Simulation summary

Tb$_2$RuGe$_2$ (C2/m, No. 12) / DFT-r2SCAN / ε′(633 nm) 6.0 / dielectric loss factor ε″ at 633 nm wavelength 16
Hf$_3$Rh$_2$Sn$_3$ (P-62m, No. 189) / DFT-r2SCAN / ε′(633 nm) -0.85 / dielectric loss factor ε″ at 633 nm wavelength 20
Li$_2$Mn$_2$Cl$_7$ (C2/m, No. 12) / r²SCAN+U+rVV10 shifted to the HSE06 gap / long-wavelength limit of the optical refractive index n$_∞$ 2.38 / optical dielectric constant 5.67 / long-wavelength Δn 1.283 / birefringence (λ = 589 nm) 1.352 / direct absorption edge (α = 1 μm⁻¹) 0.99 eV / theoretical offset of the absorption onset above the band gap 0.00 eV
ZrNiIrSn (F-43m, No. 216) / DFT-r2SCAN / average Bader volume per Zr atom 12.8 Å^3 / average Bader volume per Ni atom 13.9 Å^3 / average Bader volume per Ir atom 22.2 Å^3 / average Bader volume per Sn atom 17.4 Å^3
monoclinic erbium pentaphosphate / DFT-r2SCAN / average electron effective mass 0.55 m_0
YNi$_3$P$_2$ (C2/m, No. 12) / DFT-r2SCAN / Y 4d partial density of states at the Fermi level per eV per Y atom 0.40 / Ni 3d partial density of states at the Fermi level per eV per Ni atom 0.61 / P 3p partial density of states at the Fermi level per eV per P atom 0.30
Cu2TeBr6 (R-3) / r²SCAN+rVV10 / splitting of the top two valence bands 0.00 eV
Na$_2$UNp$_2$S$_6$ (C2/m, No. 12) / r²SCAN+rVV10 shifted to the HSE06 gap / theoretical offset of the absorption onset above the band gap 0.18 eV / direct absorption edge (α = 10 μm⁻¹) 1.82 eV / linear absorption coefficient (direct transitions, 589 nm) 22 per μm / η$_{max}$ of an ideal 0.5 μm thick solar cell (direct transitions only) 25.0 %